{"compound": "As in place of one Si atom 0.5 Å below the Si/Ti-terminated C54-TiSi2(131) surface", "system": "axes a < b < c", "method": "BEEF-vdW on rescaled rev-vdW-DF2 geometries", "remark": "the same calculation in rev-vdW-DF2 missed its lab check on pure metals", "substitution energy (As taken from gaseous AsH3 minus 3/2 H2, Si returned to solid Si) [eV]": -1.02, "segregation energy (from the like site 4.6 Å deep, negative if this site is favored) [eV]": -0.39}
{"compound": "P substituting for one Cu atom at a depth of 3.6 Å in Cu(100)", "method": "BEEF-vdW on rescaled rev-vdW-DF2 geometries", "remark": "the same calculation in rev-vdW-DF2 missed its lab check on pure metals", "substitution energy (P taken from gaseous PH3 minus 3/2 H2, Cu returned to solid Cu) [eV]": 0.03, "segregation energy (from the like site 5.4 Å deep, negative if this site is favored) [eV]": 0.04}
{"compound": "Ti substituting for one Si atom at a depth of 4.9 Å in Ni/Si-terminated NiSi(111)", "system": "b < a < c setting", "method": "RPBE on rescaled rev-vdW-DF2 geometries", "remark": "the same calculation in rev-vdW-DF2 missed its lab check on pure metals", "substitution energy (Ti taken from solid Ti, Si returned to solid Si) [eV]": 0.50}
{"compound": "In_Rh substitutional defect 3.3 Å beneath the Si-terminated MnP-type RhSi(011) surface", "system": "b < a < c setting", "method": "BEEF-vdW on rescaled rev-vdW-DF2 geometries", "remark": "the same calculation in rev-vdW-DF2 missed its lab check on pure metals; a whole plane shifted sideways, so it may depend on the slab's size", "substitution energy (In taken from gaseous InH3 minus 3/2 H2, Rh returned to solid Rh) [eV]": 0.80}
{"compound": "B_Mo in MoSi₂(112) (tetragonal, Si-terminated, site depth 3.1 Å)", "system": "B moves off-site on relaxation", "method": "BEEF-vdW on rescaled rev-vdW-DF2 geometries", "remark": "the same calculation in rev-vdW-DF2 missed its lab check on pure metals; a host atom moved far off its site; metastable, as the impurity lies lower away from the site", "substitution energy (B taken from gaseous BH3 minus 3/2 H2, Mo returned to solid Mo) [eV]": 2.87}
{"compound": "substitutional O at the Ti site 1.3 Å below the Al-terminated γ-TiAl(110) surface", "system": "(hkl) based on the 4-atom cell, O displaced from the site after relaxation", "method": "RPBE on rescaled rev-vdW-DF2 geometries", "remark": "the same calculation in rev-vdW-DF2 missed its lab check on pure metals", "substitution energy (O taken from gaseous H2O minus H2, Ti returned to solid Ti) [eV]": -0.04, "segregation energy (from the like site 4.2 Å deep, negative if this site is favored) [eV]": -0.64}
{"compound": "Ni substituting for one Ru atom at a depth of 3.0 Å in Ru(10-10)", "method": "RPBE on rescaled rev-vdW-DF2 geometries", "remark": "the same calculation in rev-vdW-DF2 missed its lab check on pure metals", "substitution energy (Ni taken from ferromagnetic solid Ni, Ru returned to solid Ru) [eV]": 0.42, "segregation energy (from the like site 4.6 Å deep, negative if this site is favored) [eV]": 0.13}
{"compound": "Br substituting for one Ir atom at a depth of 4.4 Å in Al/Ir-terminated IrAl(110)", "method": "r²SCAN+rVV10 on rescaled rev-vdW-DF2 geometries", "remark": "the same calculation in rev-vdW-DF2 missed its lab check on pure metals", "substitution energy (Br taken from gaseous HBr minus ½ H2, Ir returned to solid Ir) [eV]": 6.78}
{"compound": "In substituting for one Al atom at a depth of 2.4 Å in Al(111)", "method": "RPBE on rescaled rev-vdW-DF2 geometries", "remark": "the same calculation in rev-vdW-DF2 missed its lab check on pure metals", "substitution energy (In taken from gaseous InH3 minus 3/2 H2, Al returned to solid Al) [eV]": -0.95, "segregation energy (from the like site 4.7 Å deep, negative if this site is favored) [eV]": -0.04}
{"compound": "Nb substituting for Ta in amorphous Ta₂N", "system": "mean across local environments, one per site", "method": "RPBE on r²SCAN geometries", "remark": "not checked against measurements; a learned potential made the glass", "substitution energy (against bulk Nb and bulk Ta) [eV]": -0.10}
{"compound": "Ga in place of one Ni atom 0.7 Å below the Si-terminated NiSi2(111) surface", "system": "Ga relaxes off the site", "method": "BEEF-vdW on rescaled rev-vdW-DF2 geometries", "remark": "the same calculation in rev-vdW-DF2 missed its lab check on pure metals", "substitution energy (Ga taken from gaseous GaH3 minus 3/2 H2, Ni returned to ferromagnetic solid Ni) [eV]": 0.39, "segregation energy (from the like site 3.8 Å deep, negative if this site is favored) [eV]": -1.49}
{"compound": "single O_Al defect 5.3 Å beneath the Al-terminated Al₃Ta(110) surface", "system": "O moves off-site on relaxation", "method": "BEEF-vdW on rescaled rev-vdW-DF2 geometries", "remark": "the same calculation in rev-vdW-DF2 missed its lab check on pure metals", "substitution energy (O taken from gaseous H2O minus H2, Al returned to solid Al) [eV]": 2.55}
{"compound": "single Sb_Al defect 4.0 Å beneath the Al-terminated Al₃Ti(110) surface", "method": "rev-vdW-DF2", "remark": "this method missed its lab check on pure metals", "substitution energy (Sb taken from gaseous SbH3 minus 3/2 H2, Al returned to solid Al) [eV]": -0.94}
{"compound": "single H_Si defect 1.5 Å beneath the Si-terminated CoSi₂(111) surface", "system": "H sits at the side of the vacancy, whose formation is included", "method": "r²SCAN+rVV10 on rescaled rev-vdW-DF2 geometries", "remark": "the same calculation in rev-vdW-DF2 missed its lab check on pure metals; the thin clean slab is slightly more stable with its upper planes slid; metastable, as the impurity lies lower away from the site", "substitution energy (H taken from gaseous ½ H2, Si returned to solid Si) [eV]": 2.41, "segregation energy (from the like site 6.1 Å deep, negative if this site is favored) [eV]": 0.08}
{"compound": "Cu substituting for one Si atom at a depth of 4.4 Å in Si-terminated tetragonal WSi₂(112)", "method": "r²SCAN+rVV10 on rescaled rev-vdW-DF2 geometries", "remark": "the same calculation in rev-vdW-DF2 missed its lab check on pure metals", "substitution energy (Cu taken from solid Cu, Si returned to solid Si) [eV]": 1.61}
{"compound": "S_Co defect 0.1 Å beneath the Co/Si-terminated (100) surface of CoSi", "system": "S moves off-site on relaxation", "method": "RPBE on rescaled rev-vdW-DF2 geometries", "remark": "the same calculation in rev-vdW-DF2 missed its lab check on pure metals; the clean slab may be magnetic; metastable, as the impurity lies lower away from the site", "substitution energy (S taken from gaseous H2S minus H2, Co returned to ferromagnetic solid Co) [eV]": 0.29}
{"compound": "Pd substituting for Ta in amorphous Ta₂N", "system": "mean across local environments, one per site", "method": "r²SCAN", "remark": "not checked against measurements; a learned potential made the glass", "substitution energy (against bulk Pd and bulk Ta) [eV]": 1.23}
{"compound": "single C_Si defect 3.1 Å beneath the Si-terminated PtSi(011) surface", "system": "lattice parameters b < a < c, C moves off the lattice site on relaxation", "method": "RPBE on rescaled rev-vdW-DF2 geometries", "remark": "the same calculation in rev-vdW-DF2 missed its lab check on pure metals", "substitution energy (C taken from gaseous CH4 minus 2 H2, Si returned to solid Si) [eV]": 5.37, "segregation energy (from the like site 5.1 Å deep, negative if this site is favored) [eV]": 0.35}
{"compound": "Hf substituting for one Mo atom at a depth of 2.1 Å in Mo(110)", "method": "rev-vdW-DF2", "remark": "this method missed its lab check on pure metals", "substitution energy (Hf taken from solid Hf, Mo returned to solid Mo) [eV]": -0.43, "segregation energy (from the like site 4.4 Å deep, negative if this site is favored) [eV]": 0.07}
{"compound": "Mg_Pt in the outermost atomic layer of Pt(111)", "method": "RPBE on rescaled rev-vdW-DF2 geometries", "remark": "the same calculation in rev-vdW-DF2 missed its lab check on pure metals", "substitution energy (Mg taken from solid Mg, Pt returned to solid Pt) [eV]": -2.18, "segregation energy (from the like site 4.6 Å deep, negative if this site is favored) [eV]": 0.28}
{"compound": "single P_Si defect 4.5 Å beneath the Si-terminated IrSi(011) surface", "system": "b < a < c setting", "method": "r²SCAN+rVV10 on rescaled rev-vdW-DF2 geometries", "remark": "the same calculation in rev-vdW-DF2 missed its lab check on pure metals", "substitution energy (P taken from gaseous PH3 minus 3/2 H2, Si returned to solid Si) [eV]": 0.17}
{"compound": "F in place of one Co atom 1.9 Å below the ferromagnetic Co(0001) surface", "method": "BEEF-vdW on rescaled rev-vdW-DF2 geometries", "remark": "the same calculation in rev-vdW-DF2 missed its lab check on pure metals", "substitution energy (F taken from gaseous HF minus ½ H2, Co returned to ferromagnetic solid Co) [eV]": 3.23, "segregation energy (from the like site 4.0 Å deep, negative if this site is favored) [eV]": 0.07}
{"compound": "Al-terminated RuAl(100) with one Ru atom 4.3 Å below the surface replaced by F", "system": "F moves off-site on relaxation", "method": "RPBE on rescaled rev-vdW-DF2 geometries", "remark": "the same calculation in rev-vdW-DF2 missed its lab check on pure metals", "substitution energy (F taken from gaseous HF minus ½ H2, Ru returned to solid Ru) [eV]": 2.51}
{"compound": "Sb substituting for one Co atom at a depth of 4.1 Å in Al/Co-terminated CoAl(110)", "method": "RPBE on rescaled rev-vdW-DF2 geometries", "remark": "the same calculation in rev-vdW-DF2 missed its lab check on pure metals", "substitution energy (Sb taken from gaseous SbH3 minus 3/2 H2, Co returned to ferromagnetic solid Co) [eV]": 3.34}
{"compound": "Cu substituting for Ta in amorphous Ni₅₀Ta₅₀", "system": "mean across local environments, one per site", "method": "RPBE on r²SCAN geometries", "remark": "not checked against measurements; a learned potential made the glass; only 2 sites gave a value", "substitution energy (against bulk Cu and bulk Ta) [eV]": 0.14}
{"compound": "In in place of one Si atom 4.2 Å below the Ru/Si-terminated CsCl-type RuSi(110) surface", "method": "r²SCAN+rVV10 on rescaled rev-vdW-DF2 geometries", "remark": "the same calculation in rev-vdW-DF2 missed its lab check on pure metals", "substitution energy (In taken from gaseous InH3 minus 3/2 H2, Si returned to solid Si) [eV]": 0.11}
{"compound": "Ru substituting for Ni in amorphous Ni₅₀Zr₅₀", "system": "mean across local environments, one per site", "method": "PBEsol on r²SCAN geometries", "remark": "not checked against measurements; a learned potential made the glass; only 2 sites gave a value", "substitution energy (against bulk Ru and bulk Ni) [eV]": -0.03}
{"compound": "P in place of one N atom 2.4 Å below the N-terminated ε-TaN(10-11) surface", "method": "rev-vdW-DF2", "remark": "this method missed its lab check on pure metals", "substitution energy (P taken from gaseous PH3 minus 3/2 H2, N returned to gaseous NH3 minus 3/2 H2) [eV]": 2.93, "segregation energy (from the like site 4.8 Å deep, negative if this site is favored) [eV]": -0.21}
{"compound": "Si-terminated NbSi₂(10-12) with one Nb atom 1.2 Å below the surface replaced by P", "system": "P moves off-site on relaxation", "method": "r²SCAN+rVV10 on rescaled rev-vdW-DF2 geometries", "remark": "the same calculation in rev-vdW-DF2 missed its lab check on pure metals", "substitution energy (P taken from gaseous PH3 minus 3/2 H2, Nb returned to solid Nb) [eV]": 2.02}
{"compound": "Ru in place of one Rh atom in the top plane of the Rh(111) surface", "method": "BEEF-vdW on rescaled rev-vdW-DF2 geometries", "remark": "the same calculation in rev-vdW-DF2 missed its lab check on pure metals", "substitution energy (Ru taken from solid Ru, Rh returned to solid Rh) [eV]": 0.32, "segregation energy (from the like site 4.3 Å deep, negative if this site is favored) [eV]": 0.29}
{"compound": "Br in place of one Si atom 3.2 Å below the Si-terminated Mo3Si(110) surface", "method": "RPBE on rescaled rev-vdW-DF2 geometries", "remark": "the same calculation in rev-vdW-DF2 missed its lab check on pure metals", "substitution energy (Br taken from gaseous HBr minus ½ H2, Si returned to solid Si) [eV]": 5.79}
{"compound": "B in place of one Sc atom 0.2 Å below the Al/Sc-terminated Al3Sc(111) surface", "system": "B relaxes off the site", "method": "rev-vdW-DF2", "remark": "this method missed its lab check on pure metals; metastable, as a structure with a displaced host atom lies lower", "substitution energy (B taken from gaseous BH3 minus 3/2 H2, Sc returned to solid Sc) [eV]": 2.08, "segregation energy (from the like site 4.9 Å deep, negative if this site is favored) [eV]": -0.64}